Crystal; System; Theory; Remark; Initial-state part of the C 1s shift (relative to C bonded to O and 2 C in gaseous Hhfac, a mean over 2 such atoms) [eV]
clean Cu₂O(111); "C atom (in C5HF6O2; bonded to O and 2 C; one of 2 alike) of reacted hexafluoroacetylacetone (enol) (split into C5HF6O2 (on Cu) and H (on O)), at a coverage of 0.81/nm²"; r2SCAN ΔSCF on r2SCAN+rVV10 geometries; "not checked against measurements; another termination may be more stable; the surface is metastable, as it has a lower form; includes a rearrangement of the slab; other products may be lower"; 0.10